DFT results

| Formula | Symmetry | Case | Functional | Remark | Result |
|---|---|---|---|---|---|
| TiSiC2 | Cm | +1.6% biaxial strain in the (001) plane, other dimensions held | r²SCAN | - | hole mass (harmonic mean over directions) 0.959 m_e |
| α-WSnO$_4$ | - | (010)-plane biaxial strain: +1.2% | r²SCAN | doubtful | hole mass (harmonic mean over directions) 2.765 m_e |
| W$_3$MoSe$_6$Te$_2$ | Pmm2 | sheared by +5.4% between the [010] and [001] axes | DFT-LDA | - | hole mass (harmonic mean over directions) 0.971 m_e |
| ScBN$_2$ | P3m1 | - | GGA-PBEsol | - | hole mass (harmonic mean over directions) 0.974 m_e |
| Zn$_2$GaAl$_3$O$_8$ | Cm | uniaxial strain ∥ [010]: +1% | DFT-LDA | doubtful | hole mass (harmonic mean over directions) 1.470 m_e |
| HfSiO4 | C2 | - | r²SCAN | doubtful | hole mass (harmonic mean over directions) 2.144 m_e |
| Hf$_4$S$_7$Se | P3m1 | (0001)-plane biaxial strain: -2.25% | DFT-LDA | - | hole mass (harmonic mean over directions) 0.295 m_e |
| SnSi5Ge6 | C2 | +2% biaxial strain in the (010) plane | r²SCAN | - | hole mass (harmonic mean over directions) 0.118 m_e; energy relative to the unstrained cell 8.012 meV/atom; mean in-plane stress, positive in tension 2.789 GPa |